Simulation summary

- otherwise clean Si(001)-2×1, reaction Al(CH3)2* → AlCH3* + CH3* (decomposition of an adsorbed fragment; the group's CH3 moves to a surface Si atom that is three or more bonds from its site, and its Al atom bonds to a surface Si atom that is two bonds from its site) at the two atoms of one dimer (Si-Al(CH3)2 and Si-CH3), 2.36 nm² cell: r²SCAN+rVV10 (remark: this method missed its lab check on barriers; a state with two lone dangling bonds may have a lower, spin-polarized form; the surface rearranged as it relaxed) activation barrier relative to the start of the reaction pathway 0.39 eV, reverse barrier 1.48 eV, energetic span δE, max(Ej − Ei) with state j after state i 0.39 eV
- stepped (0001) surface of 4H-SiC (bilayer step height), all other surface sites capped by H, reaction SiH4(g) → SiH3* + H* (dissociative adsorption; SiH3 goes to the C atom and H to the Si atom) at an atom of a step's edge and the lower terrace's nearest (bare C and bare Si), A = 2.62 nm² per surface cell: HSE06-D3(BJ)//r²SCAN+rVV10 (remark: r2SCAN+rVV10 missed its lab check on barriers) activation barrier from the adsorbed state 0.11 eV, transition-state energy relative to the separated reactants -0.22 eV, reverse barrier 3.46 eV, energetic span δE, max(Ej − Ei) with state j after state i 0.11 eV
- β-Si3N4(0001) with mixed NH2 (6.0 per nm²) and NH (6.0 per nm²) termination, reaction N-SiH(NMe2)2* + NH3 → N-SiH(NH2)(NMe2)* + HNMe2 (co-reactant's ligand exchange; following N-H* + SiH(NMe2)3 → N-SiH(NMe2)2* + HNMe2; the grafted Si is bonded to one NH of the surface), A = 1.50 nm² per surface cell: RPBE//r²SCAN+rVV10 (remark: r2SCAN+rVV10 missed its lab check on barriers) activation barrier from the adsorbed state 1.82 eV, transition-state energy relative to the separated reactants 1.80 eV, reverse activation barrier measured from the adsorbed final state 1.82 eV
- clean Ru(0001), reaction RuCp2 → C10H9Ru* + H* (dissociative adsorption), A = 1.01 nm² per surface cell: r²SCAN+rVV10 (remark: this method missed its lab check on barriers) activation barrier from the adsorbed state 0.21 eV, transition-state energy relative to the separated reactants -1.10 eV, reverse barrier 0.87 eV, energetic span δE, max(Ej − Ei) with state j after state i 0.21 eV
- Si0.5Ge0.5(100)-(2×1), with one H on each dimer atom, reaction Si-H* + SiH2Cl2 → Si-SiH2Cl* + HCl (ligand exchange on a hydrogen-ended surface), 1.22 nm² cell: r²SCAN+rVV10 (remark: not checked against measurements; one random arrangement of the alloy) activation barrier from the adsorbed state 1.85 eV, transition-state energy relative to the separated reactants 1.56 eV, reverse activation barrier measured from the adsorbed final state 1.11 eV, overall energy barrier including desorption (largest rise from any state to a later one) 1.85 eV
- methylated amorphous SiO2 (a model of SiOCH), with 2.8 Si-CH3 and 1.4 OH per nm², reaction Ru(acac)2(CO)2 → Ru(acac)2(CO)* + CO (Ru(acac)2(CO)2 = bis(acetylacetonato)dicarbonylruthenium), 1.45 nm² cell: ωB97M-V//r²SCAN+rVV10 (remark: r2SCAN+rVV10 missed its lab check on barriers; one patch of a glass that a learned potential made; the slab may have a lower form) Ea from the adsorbed state 1.44 eV, transition-state energy relative to the separated reactants 0.27 eV
- clean Cu(111), reaction SiH2Cl2 → SiH2Cl* + Cl* (dissociative adsorption), A = 0.88 nm² per surface cell: RPBE//r²SCAN+rVV10 (remark: r2SCAN+rVV10 missed its lab check on barriers) activation barrier from the adsorbed state 0.54 eV, transition-state energy relative to the separated reactants 1.12 eV, reverse barrier 0.75 eV, energetic span δE, max(Ej − Ei) with state j after state i 1.12 eV
- a-InGaZnO4 with 6.9 OH/nm², reaction O-Ta(NMe2)4* + H2O → O-Ta(NMe2)3(OH)* + HNMe2 (co-reactant's ligand exchange; following O-H* + Ta(NMe2)5 → O-Ta(NMe2)4* + HNMe2; the grafted Ta is bonded to two O of the surface), A = 1.16 nm² per surface cell: HSE06-D3(BJ)//r²SCAN+rVV10 (remark: r2SCAN+rVV10 missed its lab check on barriers; a higher saddle may lie on the way; a lower path may exist; one patch of a glass that a learned potential made; the barrier may be largely the molecule's release from another site) activation barrier from the adsorbed state 1.51 eV, transition-state energy relative to the separated reactants 0.64 eV, reverse activation barrier measured from the adsorbed final state 1.57 eV
- Ge(100)-(2×1), with one Br on each dimer atom, etch step (*Ge)2GeBr2 + HF(g) → (*Ge)GeBr2F + *GeH (HF breaking the Ge-Ge back bond; once the site has reacted with 1 Br2), 1.28 nm² cell: rev-vdW-DF2//r²SCAN+rVV10 (remark: r2SCAN+rVV10 missed its lab check on barriers; a barrierless path may exist; a higher saddle may lie on the way; includes the strain of a crowded layer; other bonds change too; the saddle covers only a later part of the step) energy barrier from the adsorbed reactants to the transition state 0.71 eV, transition-state energy relative to the separated reactants 0.52 eV, overall barrier height (largest energy of any state relative to any preceding state) 0.71 eV
- GaAs(110), with one OH on each top Ga and one H on each top As, etch step *Ga + *OH + HF(g) + H2O(g) → *Ga-F + H2O(g) + H2O(g) (HF turning OH into H2O, with H2O as the proton's relay), surface area of 1.35 nm² per cell: HSE06-D3(BJ)//r²SCAN+rVV10 (remark: not checked against measurements; the surface is metastable, as it has a lower form) intrinsic activation energy (relative to the adsorbed reactant) 0.23 eV, transition-state energy relative to the separated reactants -1.08 eV, reverse reaction barrier with the products still adsorbed 0.28 eV
- fluorinated monoclinic HfO2(-111), with 18.3 F per nm², ligand transfer F* + GaCl3 → Cl* + GaFCl2, which hands Cl to a top Hf atom (originally bonded to 5 F and 3 O), 1.31 nm² cell: r²SCAN+rVV10 (remark: this method missed its lab check on barriers; a higher saddle may lie on the way; other bonds change too; the starting site has a lower form; the surface is metastable, as it has a lower form) intrinsic activation energy (relative to the adsorbed reactant) 0.71 eV, transition-state energy relative to the separated reactants -0.29 eV, reverse reaction barrier with the products still adsorbed 0.29 eV, overall barrier including desorption (largest rise from any state to a later one) 1.77 eV
- AlN(10-10), outermost Al atoms each bonded to one NH2, outermost N atoms each bonded to one H, reaction N-AlMe(OiPr)* + H → N-Al(OiPr)(CH2)* + H2 (hydrogen abstraction by a radical; following N-H* + AlMe2(OiPr) → N-AlMe(OiPr)* + CH4; the grafted Al is bonded to one N and one NH2 of the surface), A = 0.93 nm² per surface cell: rev-vdW-DF2//r²SCAN+rVV10 (remark: not checked against measurements) activation barrier from the adsorbed state 0.32 eV, transition-state energy relative to the separated reactants -0.02 eV, reverse activation barrier measured from the adsorbed final state 0.37 eV
- a-Al2O3 (7.2 OH/nm²), reaction C5H15N2Si* + H* → CH4 + C4H12N2Si* at a full inhibitor layer of tris(dimethylamino)(methyl)silane (bound by SiMe(NMe2)3 + H* → SiC5H15N2* + C2H7N; 1.8 per nm²), A = 1.11 nm² per cell: rev-vdW-DF2//r²SCAN+rVV10 (remark: r2SCAN+rVV10 missed its lab check on layers' densities and losses; one patch of a glass that a learned potential made; the slab has a lower form) ΔE‡ 1.58 eV, energy change of reaction, with the products still adsorbed -0.28 eV, reaction energy ΔE, products fully separated -0.09 eV, desorption energy E_des of the gas-phase product 0.20 eV
- Mo(110) with 3.6 Br per nm² on its terrace, etch step *MoBr3 + *Br → MoBr4(g) (the Mo is an adatom, and takes Br from the terrace), 1.12 nm² cell: rev-vdW-DF2//r²SCAN+rVV10 (remark: not checked against measurements) activation energy from an intermediate 0.28 eV, reverse barrier height referenced to an intermediate 0.44 eV
- silicon-rich hydrogenated amorphous silicon nitride (SiN:H) with 13% H (modelled as Si52N56H16), reaction Si-N + H2O → Si-OH + H-N of one molecule with one Si-N bond, mean over 3 typical bonds: r²SCAN+rVV10 (remark: barely checked against measurements; the glass is a bond-switching model; probably about 0.2 eV too low, to judge by coupled cluster on molecules; many such bonds gave no path; at some sites the attacked bond doesn't fully break; at some sites it includes the molecule's move from another atom, where it may react more easily) ETS − E(lowest state of the molecule beside the bond) 1.90 eV
- α-AlF3(01-12) with a single AlF3 ad-unit, ligand transfer F* + SiHCl(CH3)2 → H* + SiFCl(CH3)2, which hands H to the added Al atom (originally bonded to 5 F), surface area of 1.92 nm² per cell: RPBE//r²SCAN+rVV10 (remark: r2SCAN+rVV10 missed its lab check on barriers; a lower path may exist; the barrier may be largely the molecule's release from another site) intrinsic activation energy (relative to the adsorbed reactant) 1.33 eV, transition-state energy relative to the separated reactants 1.37 eV, reverse reaction barrier with the products still adsorbed 1.37 eV, overall barrier including desorption (largest rise from any state to a later one) 1.37 eV
- Cu2O(100) with 5.6 bridging OH per nm² (a model of copper's native oxide), reaction O-H* + Ru(EtCp)(NC4H4) → O-Ru(NC4H4)* + EtCpH (Ru(EtCp)(NC4H4) = (ethylcyclopentadienyl)(pyrrolyl)ruthenium), 1.43 nm² cell: HSE06-D3(BJ)//r²SCAN+rVV10 (remark: r2SCAN+rVV10 missed its lab check on barriers; a lower path may exist) Ea from the adsorbed state 2.45 eV, transition-state energy relative to the separated reactants 1.17 eV
- Nb(110) with 0.8 Br per nm² on its terrace, etch step *NbBr + *Br → NbBr2(g) (the Nb is an adatom, and takes Br from the terrace), 1.23 nm² cell: rev-vdW-DF2//r²SCAN+rVV10 (remark: not checked against measurements; its electronic state is in doubt) E_act 0.31 eV